Calculated properties

compound; system; method; remark; minimum ALD-window substrate temperature (50–400 °C scanned) [°C]
MoCp2H2/H2O thermal ALD process for Mo on Mo(111); doses: 10 Pa for 2 s then 100 Pa for 10 s, with 5 s purges; a mean-field microkinetic model on RPBE//rev-vdW-DF2 (worse than guessing on published processes); "this model missed its lab check; the precursor already loosens a ligand as it lands; the model has no sink for the precursor's carbon, so any that stays limits growth; saturation is unsure, as dense layers rebuild the surface"; 300
iridium thermal ALD on Ir(100), precursor Ir(CH2CHCH2)3, second reactant O2, third reactant H2; doses: 10 Pa for 2 s then 100 Pa for 10 s then 100 Pa for 10 s, with 5 s purges; a mean-field microkinetic model on rev-vdW-DF2 (worse than guessing on published processes); "this model missed its lab check; the model has no sink for the precursor's carbon, so any that stays limits growth; the precursor may go on decomposing, so the real window may end far lower; the film may be impure; near this end, the cycles swing, perhaps falsely, and their mean is taken"; 100
thermal ALD of Ni on Ni(111) from Ni(EtCp)2, then O3, then H2; doses: 10 Pa for 2 s then 100 Pa for 10 s then 100 Pa for 10 s, with 5 s purges; a mean-field microkinetic model on optB88-vdW//rev-vdW-DF2 (worse than guessing on published processes); "this model missed its lab check; the model has no sink for the precursor's carbon, so any that stays limits growth"; 125